DFT results

At the HISS+SOC level, AsBiLa2 [R-3m, rhombohedral] shows a calculated band gap of 0.00 eV.